Computed values

formula  symmetry  system  method  remark  result
orthorhombic ZrMoS<sub>4</sub>  Pmma  -  DFT-LDA  -  density of states within about 0.4 eV of the Fermi level 0.563 states/eV per atom
Mg2Hg  Pnma  (100) surface, 6.1 Å film  r2SCAN meta-GGA  -  density of states within about 0.2 eV of the Fermi level 0.367 states/eV per atom
trigonal NiCuAl  P3m1  -  MACE-MPA-0 (machine-learned potential)  -  volume 12.4 Å³/atom
monoclinic ordered In<sub>0.125</sub>Ga<sub>0.5</sub>Al<sub>0.375</sub>Sb<sub>0.75</sub>As<sub>0.25</sub>  Pm  -  DFT (PBEsol)  -  density 5.048 g/cm³; mean distance to the nearest neighbour 2.571 Å; lattice constant a 7.430 Å; lattice constant b 4.287 Å; lattice constant c 14.22 Å; β of the conventional cell 100.2 °
Hf<sub>2</sub>ZrS<sub>4</sub>Te<sub>2</sub>  -  neutral Hf vacancy defect (Vac<sub>Hf</sub>) in a sheet, periodic cell with 36 atoms  DFT (PBEsol)  -  electron affinity 5.56 eV
monoclinic CdPTe<sub>3</sub>  C2/m  -  PET-OMat-S (machine-learned potential)  doubtful: it includes the strain energy of another functional's geometry  formation energy -0.06 eV/atom
orthorhombic Co<sub>3</sub>Ni<sub>2</sub>Si<sub>10</sub>  Immm  -  DFT (PBE)  -  density of states within about 0.4 eV of the Fermi level 0.223 states/eV per atom
(100)-oriented orthorhombic dicobalt carbide surface  Pnnm  10.8 Å thick film  PET-OMat-S (machine-learned potential)  -  surface energy 2.25 J/m2